We ran ωB97X-D3(BJ) on gaseous Sb(SMe)3 (name: tris(methanethiolato)antimony) and found that its net Hirshfeld charge on the Sb atom is 0.29 e, its least positive Hirshfeld charge on one methanethiolato ligand is -0.12 e and its most positive Hirshfeld charge on one methanethiolato ligand is -0.08 e. When the band of the O-H stretch of weakly hydrogen-bonded OH bonded to Si (the higher in wavenumber of 2 such; one mode per cell) at the reacting site after the step O-SiMe3* + BCl3 → O-BCl2* + SiMe3Cl (earlier: SiMe3(NMe2) binds at O-H and loses NMe2 as HNMe2) on α-cristobalite SiO2(101) surface with 4.9 single silanol groups per nm² (in-plane cell area of 1.6 nm²) is calculated with GGA-PBEsol (remark: such values missed their lab check in r2SCAN+rVV10; the product may have lower forms), the harmonic vibrational wavenumber ν̃ is 3643 cm-1. We ran ωB97M-V/SMD//B3LYP-D4 on the aqueous cleavage of the Ge-O bond of Ge(GeH3)2(OH)-OGeH3 (a cluster model of germanium's native oxide) by HF with H3O⁺ (3 additional explicit water molecules, 1 M preassociated etchant, direct pathway without adduct formation) (remark: this method missed its lab check; a lower path may exist) and found that its gas-phase electronic energy term in the Gibbs free energy barrier ΔG‡ at 25 °C is 45.4 kJ mol⁻¹, its implicit solvation contribution to the free energy barrier at 25 °C is -17.5 kJ mol⁻¹, its zero-point component ΔE_ZPE of the Gibbs activation energy at 25 °C is -11.6 kJ mol⁻¹, its finite-temperature enthalpy correction to the Gibbs free energy barrier (without ZPVE) at 25 °C is 1.1 kJ mol⁻¹ and its ΔG‡ − ΔH‡ at 25 °C (entropic term, −TΔS‡) is -2.0 kJ mol⁻¹. We ran HISS + transition-state theory with r2SCAN prefactors on oxygen vacancy in amorphous indium–gallium–zinc oxide (In:Ga:Zn atomic ratio 10:1:1) (sample #5, 177 atoms) (remark: a learned potential made the glass; not checked against measurements) and found that its log D0 (base 10, D0 in cm²/s) from the Arrhenius relation D = D0 exp(-Ea/kT), q = +2, 100 to 400 °C is -1.8. When a parallel bilayer of CdI2-type ZnCl2 on GaS in AbbA AbC stacking (stacking order: bottom → top, anions: uppercase, in-plane lattices: strained to match) is calculated with DFT-LDA (remark: not checked against measurements), the ΔE relative to the AbbA BcA configuration is 41.18 meV per unit cell, the interlayer gap Δz between the interfacial atomic planes is 3.636 Å and the ΔV (top vacuum − bottom vacuum) is 35.2 mV. When Au substituting for Cu at the Σ5 (210)[001] symmetric tilt grain boundary in fcc Cu (one Au atom per 0.14 nm² of boundary, pulled along its normal at 0 K with the lateral lattice held, 30-site bicrystal 3.6 Å across at its narrowest with boundaries 12 Å apart, strain counted from the clean bicrystal's length) is calculated with r²SCAN, the distance between the Au-Cu neighbours that the load stretches most (at the highest stress) is 3.50 Å, the radius of the largest void, to the nearest nucleus, at the highest stress is 2.3 Å and the largest lateral slip between neighbouring atoms at the highest stress is 0.1 Å. When Cu migration by the vacancy mechanism in Ni2Al3 (P-3m1) (on Ni's site, paired with a vacancy of Ni) is calculated with optB86b-vdW on r2SCAN geometries (remark: not checked against measurements; activation energies built on it missed their lab check), the in-plane migration barrier, (001) plane is 2.65 eV, the upper bound on the barrier to 3D long-range migration, Em is 2.66 eV and the highest saddle-point energy for solute jumps, relative to the most stable solute–vacancy pair is 1.84 eV. We ran r²SCAN on an In atom (bonded to 6 O; 3.47 Å from the defect) at interstitial H (charge -1; as a hydroxyl; nearest metals Zn at 2.5 Å, In at 2.6 Å, In at 2.6 Å, Ga at 2.6 Å and In at 2.9 Å) in amorphous In-Ga-Zn oxide (In:Ga:Zn = 3:1:1) (remark: such values missed their lab check, which had only other elements; a learned potential made the glass; metals trap two of the electrons, and in HSE06 such forms are almost never as stable as charge +1; includes a lasting rearrangement of the glass) and found that its ¹¹⁵In quadrupolar coupling constant C_Q is 223 MHz and its quadrupole asymmetry parameter η is 0.65. When an Al atom (bonded to C and 2 Cl, and to 3 O of the surface) of intact adsorbed AlMeCl2 on bare alpha-Al2O3 (0001) (surface concentration Γ = 0.73 nm⁻²) is calculated with r2SCAN on r2SCAN+rVV10 geometries, the ground-state Bader charge of Al is 2.46 e, the net Bader charge of the core-ionized aluminum atom, core-hole charge included is 2.64 e and the adsorbate's uptake of Bader electrons in response to core ionisation (overstates the charge transfer) is 0.32. We ran HISS on O on N's site with added H near the interface of pseudomorphic Al0.25Ga0.75N on GaN(0001) (depth 4.2 Å in the GaN, Ga-polar (0001) face against Al0.25Ga0.75N, interface 1) (remark: one site in one model; shallow levels aren't counted; the passivant doesn't stay bonded at the defect) and found that its stable charge state at the VBM of GaN is 2 e and its stable charge state at the CBM of GaN is 0.00 e. When the reaction Ni(CH2CHCH2)(Cp)* → Ni(Cp)* + CH2CHCH2* on Ni/Si-terminated NiSi(111) precovered with 4.3 I per nm² (1.16 nm² cell) is calculated with RPBE//rev-vdW-DF2 (remark: the layer rearranges into a higher form than its reference, and a lower one may exist; any barrier to entering the layer is left out), the apparent activation energy relative to the gas-phase reactant is 2.16 eV. When the reaction SiCl3N(CH3)2* → N(CH3)2* + SiCl3* on Co/Si-terminated CoSi2(110) is calculated with optB88-vdW//rev-vdW-DF2 (remark: the same calculation in rev-vdW-DF2 missed its lab check; DFT didn't follow the whole path), the barrier height from the adsorbed reactant to the transition state is 0.63 eV and the apparent activation energy relative to the gas-phase reactant is -0.22 eV. We ran HSE on the H-Al pair (H_i–Al_Y) in cubic yttrium sesquioxide (Ia-3, no. 206) (charge 0, spin 1/2, on the Y site with 6 O at a mean 2.28 Å, about C1 symmetry, nucleus: O with 1 H at 1.90 Å and 3 Y at 2.19 to 2.21 Å, 1.9 Å from the atom with the most spin) (remark: this charge is never the stable one) and found that its oxygen-17 hyperfine interaction tensor eigenvalue closest to zero is -25.8 MHz, its ¹⁷O HFC principal value Aii (second largest in magnitude) is -26.7 MHz, its principal component of A(¹⁷O) with the largest absolute value is -154 MHz and its core-polarization contribution to the ¹⁷O isotropic hyperfine coupling constant is 36.6 MHz. When the gas-phase dissociation PdH(hfac)⁻ → Pd(hfac) + H⁻ (hfac: hexafluoroacetylacetonato) is calculated with ωB97M-V//ωB97X-D3(BJ) (remark: not checked against measurements), the fragmentation energy at 0 K is 3.88 eV. When the dissociation of adsorbed RuH(PF3) into adsorbed Ru(PF3) and H on the Al/Ru-terminated RuAl(110) surface is calculated with rev-vdW-DF2 (remark: the barrier may be far too high, as the path may not begin at the reactant's lowest pose), the dTS(Ru-H), breaking bond is 2.66 Å, the abs(ν_imag) at the TS, rigid slab is 454 cm-1, the q_ads(TS), net Bader charge is -0.99 e and the ΔE_ZPE‡ for the forward reaction is -0.05 eV. When the O-O pair (O_N–O_N) in hexagonal boron nitride (at the measured lattice, charge -1, spin 1/2, about C1 symmetry, nucleus: B with 1 O at 1.41 Å, 1 N at 1.58 Å and 1 B at 1.63 Å, with the most spin) is calculated with HSE (remark: in a test radical the isotropic part was over 25% off the all-electron value), the smallest-magnitude principal value of the ¹¹B hyperfine tensor is -1.76 MHz, the boron-11 HFC principal value (second largest in magnitude) is -3.03 MHz, the largest-magnitude principal value of the ¹¹B hyperfine tensor is 60.8 MHz and the core spin-polarisation contribution to the ¹¹B Fermi contact term is -27.3 MHz. We ran HSE on an O vacancy with added NH near the interface of nitrided SiO2 on the polar faces of 4H-SiC (nitrided SiO2/4H-SiC(0001) Si-face interface 1, 0.9 Å into the amorphous SiO2) (remark: one site in one model; the passivant doesn't stay bonded at the defect) and found that its integrated spin density in charge state 0 is 0.00 μ_B. When Mg-for-Si substitution at the (113) twin boundary of C54-TiSi2 (solute density 1.4 per nm², axis labels chosen so that a < b < c) is calculated with r2SCAN + Landauer transport (remark: this method missed its lab check on pure metals' clean boundaries; may not be converged), the excess specific resistance relative to the clean boundary is 0.15 fΩ m², the Sharvin-corrected specific resistance is 1.82 fΩ m², the mean probability of electron backscattering at the interface is 52.2 % and the area-normalised Landauer conductance, G/A is 0.2869 ×10¹⁵ S/m². When the reaction Al-N + H2 → Al-H + H-N of one molecule with one Al-N bond in a-Al3O3N (lowest value found among bonds of this type) is calculated with r2SCAN on r2SCAN+rVV10 geometries (remark: the same calculation in r2SCAN+rVV10 missed its lab check on reaction energies; a learned potential made the glass; the search is unsure in glasses with a metal), the reaction energy relative to the gas-phase molecule and the pristine glass (negative = exothermic) is 0.11 eV. When an O atom (bonded to 1 In and 2 Ga at 1.82 to 2.13 Å) in amorphous In-Ga oxide (In:Ga = 1:5) (defect-free, quenched sample 4) is calculated with HSE06 on r2SCAN geometries (remark: such values missed their lab check; a learned potential made the glass), the ¹⁷O C_Q is 5.16 MHz. We ran PBEsol on HSE06 geometries on Si on Al's site next to a vacancy of Al in wurtzite AlN (P63mc) (charge 0, spin 1, about C1 symmetry) and found that its net spin magnetization summed over all Al sites is 0.05 electrons, its net spin magnetization summed over all N sites is 1.95 electrons and its net spin magnetization summed over all Si sites is 0.00 electrons. When an O atom (bonded to 1 In and 2 Ga; 3.80 Å from the defect) at interstitial H (charge -1; as H on metal; nearest metals In at 1.9 Å, In at 2.0 Å, Ga at 2.7 Å, In at 3.1 Å and Zn at 3.2 Å) in In-Ga-Zn oxide (amorphous, 2:3:1 metal atomic ratio) is calculated with HSE06 on r2SCAN geometries (remark: such values missed their lab check; a learned potential made the glass; usually not the lowest form at this charge; includes a lasting rearrangement of the glass), the ¹⁷O C_Q is 5.34 MHz. When an O atom (bonded to 2 In and 2 Zn; 2.52 Å from the defect) at an O vacancy holding two H (charge 0; as two H on metals; the missing O was bonded to 3 In and 1 Zn; nearest metals In at 2.0 Å, Zn at 2.3 Å, In at 2.5 Å, In at 2.5 Å and Zn at 2.6 Å) in In-Ga-Zn oxide (amorphous, 2:1:3 metal atomic ratio) is calculated with LAK on r2SCAN geometries (remark: such values missed their lab check; a learned potential made the glass), the ¹⁷O C_Q is -1.95 MHz. When an O vacancy with added H and F near the interface of amorphous SiO2 on amorphous InGaZnO4 (2.2 Å into the amorphous InGaZnO4 from interface 1) is calculated with HSE (remark: one site in one model; a lower structure may be missing; not checked against measurements), the defect passivation energy versus isolated H2 and F2 molecules, negative if exothermic, EF at mid-gap of amorphous InGaZnO4 is -5.03 eV and the reaction energy of passivation by HF molecule (negative if exothermic), EF at mid-gap of amorphous InGaZnO4 is -2.13 eV.